{"formula": "MgSc₄Zr", "sg": "P4/mmm, No. 123", "xc": "DFT (PBEsol)", "volume per atom [Å³ per atom]": 23.0}
{"formula": "InNbO₃", "sg": "R3̄, No. 148", "case": "nanosheet, 4 layers", "xc": "HSE12", "theoretical band gap Eg [eV]": 1.36}
{"formula": "ZrNbAlC", "sg": "P6̄m2, No. 187", "xc": "SevenNet-l3i5 (machine-learned potential)", "E_form [eV/atom]": -0.62}
{"formula": "HP3-SiS₂", "case": "Re-on-Si substitution (Re_Si), 1 in 8", "xc": "r2SCAN0", "theoretical electronic gap between occupied and empty levels [eV]": 2.661, "net spin magnetisation per cell [μB]": 1, "maximum local spin moment [μB]": 0.756}
{"formula": "HfPdZn₄", "sg": "P6/mmm, No. 191", "case": "neutral N at an interstitial site (Nᵢ), 36-atom cell", "xc": "r2SCAN meta-GGA", "largest displacement magnitude among host-lattice atoms [Å]": 0.272}
{"formula": "CsAu₂F₇(001) surface", "sg": "C2/c, No. 15", "case": "6.3 Å film", "xc": "HSE06 hybrid DFT", "theoretical minimum direct band gap [eV]": 4.332}
{"formula": "BaAgGa₆", "sg": "P4/mmm, No. 123", "xc": "HSE06 hybrid DFT", "remark": "doubtful: the average over energy may be far from the value at the Fermi level itself, and can even change the other way", "density of states within about 0.4 eV of the Fermi energy [states/eV per atom]": 0.260}
{"formula": "V₄HfTiO₁₀", "sg": "Amm2, No. 38", "case": "neutral missing O atom (Va_O) (next to 1 Hf and 2 V), 48-atom cell", "xc": "r2SCAN meta-GGA", "maximum local spin moment [μB]": 1.607}